At the r2SCAN, against HSE06's band edges level, an interstitial sodium atom in hexagonal Mg2Ti3O8 (P63mc) shows a defect donor level below the conduction band edge of 0.66 eV and an energy separation between the deepest defect level and the nearest band edge of 0.66 eV.
According to r2SCAN, against HSE06's band edges, substitutional silver on the magnesium site in trigonal Bi2Mg4O9 (P-3c1) has a defect donor level below the conduction band edge of 0.82 eV, an acceptor ionization energy of 2.72 eV and an energy separation between the deepest defect level and the nearest band edge of 0.96 eV.
According to r2SCAN, against HSE06's band edges, interstitial Na in γ-TeO2 (P212121) has a defect donor level below the conduction band edge of 1.04 eV, an acceptor ionization energy of 3.21 eV and an energy separation between the deepest defect level and the nearest band edge of 1.04 eV.
According to r2SCAN, against HSE06's band edges, substitutional gold on the zinc site in orthorhombic Zn2SiO4 (zinc silicate) (Pbca) has a defect donor level below the conduction band edge of 2.98 eV, an acceptor ionization energy of 2.50 eV and an energy separation between the deepest defect level and the nearest band edge of 2.15 eV.
According to r2SCAN, against HSE06's band edges, an interstitial copper atom in triclinic Ca2Bi2O5 (P-1) has a defect donor level below the conduction band edge of 0.76 eV, an acceptor ionization energy of 2.98 eV and an energy separation between the deepest defect level and the nearest band edge of 1.31 eV.
According to r2SCAN, against HSE06's band edges, an interstitial nickel atom in trigonal Mg2ZnO3 (P-3m1) has a defect donor level below the conduction band edge of 1.45 eV and an energy separation between the deepest defect level and the nearest band edge of 2.12 eV.
At the r2SCAN, against HSE06's band edges level, substitutional copper on the zinc site in zincite (zinc oxide) shows a defect donor level below the conduction band edge of 1.57 eV, an energy separation between the deepest defect level and the nearest band edge of 0.95 eV, a defect PL peak position of 1.21 eV and a classical carrier capture barrier ΔEb of 0.98 eV.
At the r2SCAN, against HSE06's band edges level, an interstitial palladium atom in orthorhombic AgAsS (Pnma) shows a defect donor level below the conduction band edge of 0.60 eV and an energy separation between the deepest defect level and the nearest band edge of 0.00 eV.
According to r2SCAN, against HSE06's band edges, Ta on Y's site in Y3BiO6 (R-3) has a defect donor level below the conduction band edge of 1.42 eV, an acceptor ionization energy of 2.42 eV and an energy separation between the deepest defect level and the nearest band edge of 1.42 eV.
At the r2SCAN+rVV10, against HSE06's band edges level, an interstitial nickel atom in monoclinic Ag2HgSiSe3S (Cm) shows a defect donor level below the conduction band edge of 0.91 eV and an energy separation between the deepest defect level and the nearest band edge of 0.31 eV.
According to r2SCAN, against HSE06's band edges, an interstitial hydrogen atom in monoclinic YZrO3 (C2) has a defect donor level below the conduction band edge of 0.44 eV, an energy separation between the deepest defect level and the nearest band edge of 0.44 eV, an acceptor ionization energy of 0.76 eV and a formation energy of H_i⁺ at the VBM of -1.00 eV.
At the r2SCAN+rVV10, against HSE06's band edges level, an interstitial oxygen atom in cubic ordered Mg0.75Cd0.25Te (P-43m) shows a defect donor level below the conduction band edge of 2.57 eV, an acceptor ionization energy of 1.30 eV and an energy separation between the deepest defect level and the nearest band edge of 1.30 eV.